DFT results

LaCrTe3 (Pnma) / r²SCAN+rVV10 / heat of formation: -1.18 eV per atom
EuMgNi2Ge2 (P-3m1) / r2SCAN / heat of formation: -0.54 eV per atom